r²SCAN predicts that TlVO2(TeO3) in Pna21 has a mass per unit volume of 6.18 g/cm3, a ΔE vs. competing phases of -11 meV atom⁻¹ and a cohesive energy E_c of 4.63 eV/atom. In the lab, it shows a density of 6.103 g/cm³ (single crystal, calculated from X-ray cell, X-ray diffraction).
r²SCAN gives thorium disulfide in Fm-3m a mass per unit volume of 6.60 g/cm3, a ΔE vs. competing phases of -147 meV atom⁻¹ and a cohesive energy E_c of 6.26 eV/atom. In experiments on ThS2 (C23, Pnma), the density is 7.234 g/cm³. In experiments on ThS2 (Pnma), the cohesive energy is 6.15 eV per atom (heats of formation).
GGA-PBEsol predicts that CaAu5 in P6/mmm has a mass per unit volume of 14.10 g/cm3 and a N(E_F) of 0.30 per eV per atom.
r²SCAN predicts that SrLaPt2Sb2 in P63/mmc has a mass per unit volume of 9.00 g/cm3, a ΔE vs. competing phases of 9 meV atom⁻¹, a cohesive energy E_c of 4.91 eV/atom and a N(E_F) of 0.41 per eV per atom.
r²SCAN predicts that Cs3Sn2F7 in Fmm2 has a mass per unit volume of 4.40 g/cm3 and a cohesive energy E_c of 3.92 eV/atom.
r2SCAN+rVV10 predicts that RbTl2Cr3O12 in P-3 has a mass per unit volume of 5.03 g/cm3, a ΔE vs. competing phases of 8 meV atom⁻¹ and a cohesive energy E_c of 4.48 eV/atom.
r2SCAN+rVV10 gives BiInTe3 in P21/m a mass per unit volume of 7.06 g/cm3 and a cohesive energy E_c of 2.86 eV/atom.
r2SCAN+rVV10 gives Ba4H4ICl3 in P4mm a mass per unit volume of 4.42 g/cm3, a ΔE vs. competing phases of 19 meV atom⁻¹ and a cohesive energy E_c of 3.75 eV/atom.
HSE06+D3 predicts that thallium(I) sulfide in P-3m1 has a mass per unit volume of 8.43 g/cm3 and a ΔE vs. competing phases of 18 meV atom⁻¹. As measured, Tl2S (R-3) has a density of 8460 kg/m³ (298 K).
GGA-PBEsol predicts that ThOsI in P-3m1 has a mass per unit volume of 9.82 g/cm3 and a N(E_F) of 0.87 per eV per atom.
r²SCAN predicts that RbK3BH4 in P-4m2 (no spin) has a mass per unit volume of 1.15 g/cm3, a cohesive energy E_c of 2.37 eV/atom and a N(E_F) of 0.281 per eV per atom.
GGA-PBEsol predicts that YAu2Si2 in I4/mmm has a mass per unit volume of 9.95 g/cm3 and a N(E_F) of 0.24 per eV per atom.